DFT results

amorphous In-Ga oxide (In:Ga = 1:1), Ga atom (bonded to 5 O; 3.18 Å from the defect) at an O vacancy (charge +2; the missing O was bonded to 1 In and 2 Ga; nearest metals In at 2.1 Å, Ga at 2.2 Å, Ga at 2.3 Å, Ga at 2.7 Å and Ga at 3.2 Å) by HSE06 on r2SCAN geometries (remark: such values missed their lab check; a learned potential made the glass; includes a lasting rearrangement of the glass) -> C_Q(⁷¹Ga) 26.4 MHz
coherent rutile TiO2/SiO2 multilayer with periodic (110) stacking, 1 and 3 cation planes in turn, stress-free, space group Pmm2 by r2SCAN+rVV10 (remark: not checked against measurements) -> O contribution to the valence band maximum 1, Ti character of the CBM 0.85, O character of the CBM 0.14
gas-phase abstraction Ir(MeCp)(chd) + NH2 → Ir(cyclo[CH2CHCHCHCHCH])(MeCp) + NH3, chd: 1,3-cyclohexadiene by ωB97X-D3(BJ) -> Hirshfeld charge q(Ir) in the first product 0.15 e, interatomic distance R(N-H) of the newly created bond in the second product 1.01 Å, Mayer bond order (MBO) of the newly formed N–H bond in the second product 1.00, Hirshfeld charge of the nitrogen atom in the second product -0.33 e
chlorine adatom on a free-standing WS2 monolayer, at an adsorbate coverage of 0.72 per square nanometre by r2SCAN+rVV10 -> surface deformation energy 0.02 eV, interaction energy of the deformed adsorbate and surface -0.83 eV, Ec^nl contribution to E_ads -0.12 eV, ZPE change on adsorption 0.01 eV, highest-frequency harmonic mode of the adsorbate 144 cm^-1
polar orthorhombic (Pca21) Hf0.5Zr0.5O2 with Sn on 12.5% of the cation sites, stress-free, one quasi-random Hf14Zr14Sn4O64 cell, single domain, axis 1 the long one and 3 along the polarization as counted from fluorite by r2SCAN+rVV10 (remark: not checked against measurements) -> piezoelectric tensor component e33 -2.23 C m⁻², piezoelectric tensor component e31 -2.97 C m⁻², piezoelectric tensor component e32 -2.05 C m⁻², piezoelectric tensor component e15 -0.42 C m⁻², piezoelectric tensor component e24 0.46 C m⁻²
Ni3Sn-type MoRh3 by PBEsol (remark: not checked against measurements) -> Fermi surface area (both spin channels included) 34.5 Å⁻², average Fermi velocity 4.36 ×10⁵ m/s, DOS at EF 0.825 states/(eV atom)
Pt grown pseudomorphically on clean θ-TaN(0001) with Ta termination by PBEsol (remark: the same calculation in r2SCAN+rVV10 missed its lab check on wetting; the program warned about an electronic state) -> per-atom atomization energy of the first adsorbed monolayer, to free atoms and the bare substrate 7.86 eV
dissociation step *CH3C → *CH3 + *C on the (0001) facet of Ru by RPBE//rev-vdW-DF2 (remark: not checked against measurements) -> ΔE_rxn (species adsorbed separately) 0.54 eV
bare tetragonal SrTiO3(001), TiO2-ended, etch step *Ti + *OH + HBr(g) → *Ti-Br + H2O(g) (HBr turning OH into H2O, with its Br going to Ti; once the site has reacted with 1 HBr), 1.21 nm² cell by r2SCAN+rVV10 (remark: not checked against measurements; a barrierless path may exist; the reference surface relaxed to a lower form) -> barrier height measured from the adsorbed state 0.25 eV, energy of the transition state relative to the isolated reactants -0.49 eV, Ea,rev (from the adsorbed products) 0.55 eV, overall energy barrier, desorption included (largest energy rise from any state to any later state) 0.81 eV
the reaction ring-C6* → chain-C6* on Si-terminated tetragonal MoSi2(112), chain-C6: a chain of bare carbon atoms, ring-C6: a ring of bare carbon atoms by harmonic transition-state theory on r2SCAN+rVV10//rev-vdW-DF2 (remark: the same calculation in rev-vdW-DF2 missed its lab check on barriers; the surface itself rearranges) -> log10 of the reverse rate coefficient in s⁻¹ at 300 °C -14.7
IGZO (R3m), Sb_{In} center, ordered approximant, net defect charge +2 e by HSE06 (partly with r2SCAN force constants) + T-matrix (remark: not checked against measurements; the defect's scattering is probably a little low; a weak resonance can come from the cell's size; the real, disordered material conducts heat much less well) -> resonance frequency for phonon scattering 2.6 THz
amorphous In-Ga-Zn oxide (In:Ga:Zn = 2:2:1), O atom (bonded to 2 In and 1 Ga; 3.64 Å from the defect) at interstitial H (charge -1; as a hydroxyl; nearest metals In at 2.6 Å, In at 2.8 Å, In at 2.9 Å, Ga at 3.0 Å and In at 3.1 Å) by r²SCAN (remark: not checked against measurements; a learned potential made the glass; the structure isn't a minimum in HSE06; metals trap two of the electrons, and in HSE06 such forms are almost never as stable as charge +1; includes a lasting rearrangement of the glass; without the cell's charged background, about 0.2 eV higher per unit of positive charge; with the core hole its sign may differ) -> ΔEB(O 1s, initial state) with respect to the pristine-film O average -0.11 eV, O 1s binding energy shift without final-state effects, relative to the same atom in the absence of the defect 0.15 eV